1. amorphous In-Ga-Zn oxide (In:Ga:Zn = 3:1:1), In atom (neighbours O at 2.11, 2.13, 2.16 and 2.18 Å; H at 1.96 Å; nearest metal Ga at 3.40 Å; 1.96 Å from the defect) at an O vacancy holding one H (charge 0; as H on metal; the missing O was bonded to 3 In; nearest metals In at 2.0 Å, In at 2.1 Å, In at 2.1 Å, Ga at 3.5 Å and In at 3.8 Å): DFT-r2SCAN (remark: not checked against measurements; a learned potential made the glass; it may ionize in a larger cell; this method's Ga and In couplings were 30 to 70% too small in two measured radicals; the isotropic part lacks core polarization; this form is never the stable one in HSE06) a$_{iso}$(¹¹⁵In) 119 MHz, principal hyperfine parameter A$_{ii}$ of ¹¹⁵In (smallest in magnitude) 107 MHz, intermediate-magnitude principal value of the ¹¹⁵In hyperfine tensor 108 MHz, principal ¹¹⁵In hyperfine coupling constant of greatest magnitude 143 MHz
2. non-crystalline InGaZnO$_4$, metal with the most spin at an O vacancy holding one H (charge 0; with one electron trapped on metals): DFT-r2SCAN (remark: not checked against measurements; a learned potential made the glass; this method's Ga and In couplings were 30 to 70% too small in two measured radicals; the isotropic part lacks core polarization; such forms are almost never the stable ones; most sites may ionize in a larger cell; some sites aren't minima in HSE06; some sites ionize in HSE06) isotropic ¹¹⁵In hyperfine coupling (mean over 11 sites where that is In) 5178 MHz, lowest ¹¹⁵In Fermi contact hyperfine coupling over 11 sites where the metal in question is In 2115 MHz, highest ¹¹⁵In Fermi contact hyperfine coupling over 11 sites where the metal in question is In 7693 MHz, scatter (1σ) of the isotropic ¹¹⁵In hyperfine coupling (over 11 sites where that is In) 1714 MHz
3. amorphous phase of In-Ga-Zn-O with 4:1:1 cation stoichiometry, In atom (neighbours O at 2.10, 2.16, 2.18, 2.21 and 2.48 Å; nearest metal Zn at 3.11 Å; 5.29 Å from the defect) at an O vacancy holding one H (charge 0; as H on metal; the missing O was bonded to 2 In, 1 Ga and 1 Zn; nearest metals Zn at 2.0 Å, In at 2.3 Å, In at 2.3 Å, Ga at 2.3 Å and Ga at 3.3 Å): LAK on r2SCAN geometries (remark: not checked against measurements; a learned potential made the glass; it may ionize in a larger cell; the isotropic part lacks core polarization; this form is never the stable one in HSE06) a$_{iso}$(¹¹⁵In) 937 MHz, principal hyperfine parameter A$_{ii}$ of ¹¹⁵In (smallest in magnitude) 901 MHz, intermediate-magnitude principal value of the ¹¹⁵In hyperfine tensor 904 MHz, principal ¹¹⁵In hyperfine coupling constant of greatest magnitude 1006 MHz
4. a-InZnO (In:Zn = 2:1), In atom (neighbours O at 2.06, 2.11, 2.12, 2.15 and 2.20 Å; nearest metal In at 3.13 Å; 2.78 Å from the defect) at interstitial H (charge 0; as H on metal; nearest metals Zn at 1.7 Å, Zn at 2.4 Å, In at 2.8 Å, In at 3.1 Å and Zn at 3.2 Å): HSE06 on r2SCAN geometries (remark: a learned potential made the glass; the structure isn't a minimum in HSE06; this method's Ga and In couplings were 30 to 70% too small in two measured radicals; the isotropic part lacks core polarization; this form is never the stable one in HSE06) a$_{iso}$(¹¹⁵In) -41.4 MHz, principal hyperfine parameter A$_{ii}$ of ¹¹⁵In (smallest in magnitude) -40.4 MHz, intermediate-magnitude principal value of the ¹¹⁵In hyperfine tensor -41.6 MHz, principal ¹¹⁵In hyperfine coupling constant of greatest magnitude -42.2 MHz
5. amorphous phase of In-Ga-Zn-O with 2:1:1 cation stoichiometry, In atom (neighbours O at 2.11, 2.15, 2.21, 2.21 and 2.22 Å; nearest metal Ga at 3.13 Å; 2.25 Å from the defect) at an O vacancy (charge +1; the missing O was bonded to 3 In and 1 Zn; nearest metals In at 2.0 Å, Zn at 2.1 Å, In at 2.3 Å, In at 2.3 Å and In at 3.7 Å): LAK on r2SCAN geometries (remark: not checked against measurements; a learned potential made the glass; it may ionize in a larger cell; the isotropic part lacks core polarization; this form is never the stable one in HSE06) a$_{iso}$(¹¹⁵In) 529 MHz, principal hyperfine parameter A$_{ii}$ of ¹¹⁵In (smallest in magnitude) 508 MHz, intermediate-magnitude principal value of the ¹¹⁵In hyperfine tensor 510 MHz, principal ¹¹⁵In hyperfine coupling constant of greatest magnitude 569 MHz
6. amorphous phase of In-Ga-Zn-O with 1:1:2 cation stoichiometry, In atom (neighbours O at 2.14, 2.14, 2.21 and 2.27 Å; nearest metal In at 3.40 Å; 2.09 Å from the defect) with the most spin in its sphere at an O vacancy holding two H (charge +1; as H2; the missing O was bonded to 2 In and 2 Zn; nearest metals In at 2.1 Å, Zn at 2.3 Å, In at 2.6 Å, Zn at 3.0 Å and Ga at 3.4 Å): DFT-r2SCAN (remark: not checked against measurements; a learned potential made the glass; it may ionize in a larger cell; this method's Ga and In couplings were 30 to 70% too small in two measured radicals; the isotropic part lacks core polarization; this form is never the stable one in HSE06) a$_{iso}$(¹¹⁵In) 5399 MHz, principal hyperfine parameter A$_{ii}$ of ¹¹⁵In (smallest in magnitude) 5322 MHz, intermediate-magnitude principal value of the ¹¹⁵In hyperfine tensor 5324 MHz, principal ¹¹⁵In hyperfine coupling constant of greatest magnitude 5552 MHz
7. amorphous phase of In-Ga-Zn-O with 1:2:1 cation stoichiometry, In atom (neighbours O at 2.06, 2.09, 2.10, 2.13, 2.30 and 2.62 Å; nearest metal Ga at 2.95 Å; 4.78 Å from the defect) at an O vacancy (charge +1; the missing O was bonded to 1 In, 2 Ga and 1 Zn; nearest metals Ga at 1.8 Å, In at 1.9 Å, Ga at 2.1 Å, Zn at 2.5 Å and Zn at 3.5 Å): DFT-r2SCAN (remark: not checked against measurements; a learned potential made the glass; this method's Ga and In couplings were 30 to 70% too small in two measured radicals; the isotropic part lacks core polarization; this form is never the stable one in HSE06) a$_{iso}$(¹¹⁵In) 29.1 MHz, principal hyperfine parameter A$_{ii}$ of ¹¹⁵In (smallest in magnitude) 27.9 MHz, intermediate-magnitude principal value of the ¹¹⁵In hyperfine tensor 27.9 MHz, principal ¹¹⁵In hyperfine coupling constant of greatest magnitude 31.6 MHz
8. amorphous In-Ga-Zn oxide (In:Ga:Zn = 2:1:3), In atom (neighbours O at 2.07, 2.10, 2.20, 2.26 and 2.31 Å; nearest metal Zn at 3.18 Å; 5.22 Å from the defect) at an O vacancy (charge +1; the missing O was bonded to 1 Ga and 3 Zn; nearest metals Ga at 1.8 Å, Zn at 1.9 Å, Zn at 2.4 Å, Zn at 2.4 Å and Zn at 3.3 Å): HSE06 on r2SCAN geometries (remark: not checked against measurements; a learned potential made the glass; it may ionize in a larger cell; this method's Ga and In couplings were 30 to 70% too small in two measured radicals; the isotropic part lacks core polarization; this form is never the stable one in HSE06) a$_{iso}$(¹¹⁵In) 59.3 MHz, principal hyperfine parameter A$_{ii}$ of ¹¹⁵In (smallest in magnitude) 58.0 MHz, intermediate-magnitude principal value of the ¹¹⁵In hyperfine tensor 58.1 MHz, principal ¹¹⁵In hyperfine coupling constant of greatest magnitude 61.7 MHz
9. amorphous In-Ga oxide (In:Ga = 1:1), In atom (neighbours O at 2.12, 2.13, 2.14, 2.15 and 2.31 Å; nearest metal In at 3.43 Å; 4.74 Å from the defect) at an O vacancy (charge +1; the missing O was bonded to 1 In and 2 Ga; nearest metals In at 1.5 Å, Ga at 1.8 Å, Ga at 3.5 Å, Ga at 3.5 Å and In at 3.5 Å): DFT-r2SCAN (remark: not checked against measurements; a learned potential made the glass; this method's Ga and In couplings were 30 to 70% too small in two measured radicals; the isotropic part lacks core polarization; this form is never the stable one in HSE06) a$_{iso}$(¹¹⁵In) 48.0 MHz, principal hyperfine parameter A$_{ii}$ of ¹¹⁵In (smallest in magnitude) 45.9 MHz, intermediate-magnitude principal value of the ¹¹⁵In hyperfine tensor 46.4 MHz, principal ¹¹⁵In hyperfine coupling constant of greatest magnitude 51.7 MHz
10. amorphous phase of In-Ga-Zn-O with 5:1:6 cation stoichiometry, In atom (neighbours O at 2.13, 2.14, 2.14, 2.15 and 2.38 Å; nearest metal In at 3.06 Å; 2.05 Å from the defect) at an O vacancy (charge +1; the missing O was bonded to 2 In and 2 Zn; nearest metals In at 1.7 Å, In at 2.1 Å, Zn at 2.4 Å, Zn at 2.7 Å and Zn at 2.9 Å): DFT-r2SCAN (remark: not checked against measurements; a learned potential made the glass; it may ionize in a larger cell; this method's Ga and In couplings were 30 to 70% too small in two measured radicals; the isotropic part lacks core polarization; this form is never the stable one in HSE06) a$_{iso}$(¹¹⁵In) 734 MHz, principal hyperfine parameter A$_{ii}$ of ¹¹⁵In (smallest in magnitude) 704 MHz, intermediate-magnitude principal value of the ¹¹⁵In hyperfine tensor 706 MHz, principal ¹¹⁵In hyperfine coupling constant of greatest magnitude 793 MHz
11. a-InZnO (In:Zn = 1:2), In atom (neighbours O at 2.04, 2.11, 2.16 and 2.29 Å; nearest metal Zn at 2.83 Å; 2.13 Å from the defect) with the most spin in its sphere at an O vacancy (charge +1; the missing O was bonded to 4 In; nearest metals In at 1.9 Å, In at 2.1 Å, In at 2.5 Å, Zn at 2.9 Å and In at 2.9 Å): DFT-r2SCAN (remark: not checked against measurements; a learned potential made the glass; it may ionize in a larger cell; this method's Ga and In couplings were 30 to 70% too small in two measured radicals; the isotropic part lacks core polarization; this form is never the stable one in HSE06) a$_{iso}$(¹¹⁵In) 1855 MHz, principal hyperfine parameter A$_{ii}$ of ¹¹⁵In (smallest in magnitude) 1797 MHz, intermediate-magnitude principal value of the ¹¹⁵In hyperfine tensor 1802 MHz, principal ¹¹⁵In hyperfine coupling constant of greatest magnitude 1965 MHz
12. amorphous phase of In-Ga-Zn-O with 1:4:1 cation stoichiometry, In atom (neighbours O at 2.08, 2.21, 2.25, 2.27 and 2.30 Å; nearest metal Ga at 2.76 Å; 2.13 Å from the defect) with the most spin in its sphere at an O vacancy (charge +1; the missing O was bonded to 1 In, 2 Ga and 1 Zn; nearest metals In at 2.1 Å, Ga at 2.4 Å, Zn at 2.6 Å, Ga at 2.8 Å and Zn at 3.2 Å): DFT-r2SCAN (remark: not checked against measurements; a learned potential made the glass; this method's Ga and In couplings were 30 to 70% too small in two measured radicals; the isotropic part lacks core polarization; this form is never the stable one in HSE06) a$_{iso}$(¹¹⁵In) 3638 MHz, principal hyperfine parameter A$_{ii}$ of ¹¹⁵In (smallest in magnitude) 3551 MHz, intermediate-magnitude principal value of the ¹¹⁵In hyperfine tensor 3555 MHz, principal ¹¹⁵In hyperfine coupling constant of greatest magnitude 3808 MHz
13. amorphous phase of In-Ga-Zn-O with 1:3:2 cation stoichiometry, In atom (neighbours O at 2.04, 2.10, 2.13 and 2.25 Å; nearest metal Ga at 3.07 Å; 2.04 Å from the defect) at an O vacancy (charge +1; the missing O was bonded to 2 In, 1 Ga and 1 Zn; nearest metals In at 2.0 Å, In at 2.0 Å, Ga at 2.2 Å, Zn at 2.5 Å and Zn at 3.6 Å): HSE06 on r2SCAN geometries (remark: not checked against measurements; a learned potential made the glass; this method's Ga and In couplings were 30 to 70% too small in two measured radicals; the isotropic part lacks core polarization; this form is never the stable one in HSE06) a$_{iso}$(¹¹⁵In) 1064 MHz, principal hyperfine parameter A$_{ii}$ of ¹¹⁵In (smallest in magnitude) 1031 MHz, intermediate-magnitude principal value of the ¹¹⁵In hyperfine tensor 1033 MHz, principal ¹¹⁵In hyperfine coupling constant of greatest magnitude 1127 MHz
14. a-InZnO (In:Zn = 5:1), In atom (neighbours O at 2.02, 2.11, 2.20 and 2.22 Å; nearest metal Zn at 2.77 Å; 1.6 Å from the defect) with the most spin in its sphere at an O vacancy (charge +1; the missing O was bonded to 2 In and 1 Zn; nearest metals In at 1.6 Å, Zn at 2.1 Å, In at 2.5 Å, In at 2.6 Å and Zn at 2.7 Å): DFT-r2SCAN (remark: not checked against measurements; a learned potential made the glass; it may ionize in a larger cell; this method's Ga and In couplings were 30 to 70% too small in two measured radicals; the isotropic part lacks core polarization; this form is never the stable one in HSE06) a$_{iso}$(¹¹⁵In) 1751 MHz, principal hyperfine parameter A$_{ii}$ of ¹¹⁵In (smallest in magnitude) 1693 MHz, intermediate-magnitude principal value of the ¹¹⁵In hyperfine tensor 1700 MHz, principal ¹¹⁵In hyperfine coupling constant of greatest magnitude 1861 MHz
15. amorphous phase of In-Ga-Zn-O with 2:1:2 cation stoichiometry, In atom (neighbours O at 2.05, 2.07, 2.16 and 2.23 Å; nearest metal Zn at 2.98 Å; 2.13 Å from the defect) with the most spin in its sphere at an O vacancy (charge +1; the missing O was bonded to 1 In, 1 Ga and 1 Zn; nearest metals In at 2.1 Å, Zn at 2.2 Å, Ga at 2.5 Å, Zn at 3.4 Å and Zn at 3.5 Å): HSE06 on r2SCAN geometries (remark: not checked against measurements; a learned potential made the glass; it may ionize in a larger cell; this method's Ga and In couplings were 30 to 70% too small in two measured radicals; the isotropic part lacks core polarization; this form is never the stable one in HSE06) a$_{iso}$(¹¹⁵In) 3209 MHz, principal hyperfine parameter A$_{ii}$ of ¹¹⁵In (smallest in magnitude) 3122 MHz, intermediate-magnitude principal value of the ¹¹⁵In hyperfine tensor 3125 MHz, principal ¹¹⁵In hyperfine coupling constant of greatest magnitude 3381 MHz
16. a-InGaO (In:Ga = 3:1), In atom (neighbours O at 2.07, 2.09, 2.11, 2.13 and 2.36 Å; nearest metal In at 3.26 Å; 1.96 Å from the defect) at an O vacancy holding one H (charge 0; as H on metal; the missing O was bonded to 4 In; nearest metals In at 1.9 Å, In at 2.0 Å, In at 2.4 Å, In at 3.8 Å and In at 3.8 Å): LAK on r2SCAN geometries (remark: not checked against measurements; a learned potential made the glass; it may ionize in a larger cell; the isotropic part lacks core polarization; this form is never the stable one in HSE06) a$_{iso}$(¹¹⁵In) 405 MHz, principal hyperfine parameter A$_{ii}$ of ¹¹⁵In (smallest in magnitude) 383 MHz, intermediate-magnitude principal value of the ¹¹⁵In hyperfine tensor 387 MHz, principal ¹¹⁵In hyperfine coupling constant of greatest magnitude 445 MHz
17. amorphous In-Zn oxide (In:Zn = 1:5), metal with the most spin at an O vacancy (charge +1): DFT-r2SCAN (remark: not checked against measurements; a learned potential made the glass; this method's Ga and In couplings were 30 to 70% too small in two measured radicals; the isotropic part lacks core polarization; such forms are almost never the stable ones; most sites may ionize in a larger cell) isotropic ¹¹⁵In hyperfine coupling (mean over 5 sites where that is In) 2137 MHz, lowest ¹¹⁵In Fermi contact hyperfine coupling over 5 sites where the metal in question is In 1004 MHz, highest ¹¹⁵In Fermi contact hyperfine coupling over 5 sites where the metal in question is In 3814 MHz, scatter (1σ) of the isotropic ¹¹⁵In hyperfine coupling (over 5 sites where that is In) 1042 MHz
18. a-InZnO (In:Zn = 1:1), In atom (neighbours O at 2.13, 2.14, 2.19, 2.19, 2.27 and 2.37 Å; nearest metal Zn at 2.87 Å; 4.28 Å from the defect) at an O vacancy (charge +1; the missing O was bonded to 1 In and 2 Zn; nearest metals Zn at 1.8 Å, In at 2.0 Å, Zn at 2.3 Å, Zn at 3.4 Å and Zn at 3.5 Å): HSE06 on r2SCAN geometries (remark: not checked against measurements; a learned potential made the glass; this method's Ga and In couplings were 30 to 70% too small in two measured radicals; the isotropic part lacks core polarization; this form is never the stable one in HSE06) a$_{iso}$(¹¹⁵In) -18.3 MHz, principal hyperfine parameter A$_{ii}$ of ¹¹⁵In (smallest in magnitude) -17.9 MHz, intermediate-magnitude principal value of the ¹¹⁵In hyperfine tensor -18.4 MHz, principal ¹¹⁵In hyperfine coupling constant of greatest magnitude -18.8 MHz
19. amorphous phase of In-Ga-Zn-O with 2:3:1 cation stoichiometry, In atom (neighbours O at 2.16, 2.18, 2.20, 2.24, 2.30 and 2.32 Å; nearest metal Ga at 3.12 Å; 2.5 Å from the defect) at an O vacancy (charge +1; the missing O was bonded to 3 In; nearest metals In at 2.0 Å, In at 2.1 Å, In at 2.5 Å, Zn at 3.4 Å and Ga at 3.5 Å): DFT-r2SCAN (remark: not checked against measurements; a learned potential made the glass; this method's Ga and In couplings were 30 to 70% too small in two measured radicals; the isotropic part lacks core polarization; this form is never the stable one in HSE06) a$_{iso}$(¹¹⁵In) 101 MHz, principal hyperfine parameter A$_{ii}$ of ¹¹⁵In (smallest in magnitude) 98.0 MHz, intermediate-magnitude principal value of the ¹¹⁵In hyperfine tensor 98.0 MHz, principal ¹¹⁵In hyperfine coupling constant of greatest magnitude 107 MHz
20. amorphous In-Ga-Zn oxide (In:Ga:Zn = 3:2:1), In atom (neighbours O at 2.06, 2.11, 2.12, 2.13, 2.40 and 2.47 Å; nearest metal In at 3.11 Å; 4.9 Å from the defect) at an O vacancy (charge +1; the missing O was bonded to 2 In and 2 Ga; nearest metals Ga at 1.8 Å, Ga at 1.9 Å, In at 2.2 Å, In at 2.4 Å and Ga at 3.5 Å): HSE06 on r2SCAN geometries (remark: not checked against measurements; a learned potential made the glass; this method's Ga and In couplings were 30 to 70% too small in two measured radicals; the isotropic part lacks core polarization; this form is never the stable one in HSE06) a$_{iso}$(¹¹⁵In) 103 MHz, principal hyperfine parameter A$_{ii}$ of ¹¹⁵In (smallest in magnitude) 97.0 MHz, intermediate-magnitude principal value of the ¹¹⁵In hyperfine tensor 97.0 MHz, principal ¹¹⁵In hyperfine coupling constant of greatest magnitude 115 MHz
21. non-crystalline In$_2$O$_3$, In atom (neighbours O at 2.05, 2.13, 2.13, 2.28 and 2.28 Å; nearest metal In at 3.21 Å; 5.41 Å from the defect) at an O vacancy (charge +1; the missing O was bonded to 3 In; nearest metals In at 1.9 Å, In at 2.0 Å, In at 2.9 Å, In at 3.6 Å and In at 3.7 Å): DFT-r2SCAN (remark: not checked against measurements; a learned potential made the glass; it may ionize in a larger cell; this method's Ga and In couplings were 30 to 70% too small in two measured radicals; the isotropic part lacks core polarization; this form is never the stable one in HSE06) a$_{iso}$(¹¹⁵In) 79.8 MHz, principal hyperfine parameter A$_{ii}$ of ¹¹⁵In (smallest in magnitude) 78.6 MHz, intermediate-magnitude principal value of the ¹¹⁵In hyperfine tensor 78.8 MHz, principal ¹¹⁵In hyperfine coupling constant of greatest magnitude 81.9 MHz
22. amorphous In-Zn oxide (In:Zn = 1:3), In atom (neighbours O at 2.14, 2.15, 2.16, 2.18, 2.39 and 2.46 Å; H at 2.13 Å; nearest metal Zn at 2.99 Å; 2.13 Å from the defect) at interstitial H (charge 0; as H on metal; nearest metals Zn at 1.7 Å, Zn at 1.9 Å, In at 2.1 Å, In at 2.7 Å and Zn at 3.1 Å): LAK on r2SCAN geometries (remark: a learned potential made the glass; the structure isn't a minimum in HSE06; the isotropic part lacks core polarization; this form is never the stable one in HSE06) a$_{iso}$(¹¹⁵In) -101 MHz, principal hyperfine parameter A$_{ii}$ of ¹¹⁵In (smallest in magnitude) -80.0 MHz, intermediate-magnitude principal value of the ¹¹⁵In hyperfine tensor -110 MHz, principal ¹¹⁵In hyperfine coupling constant of greatest magnitude -112 MHz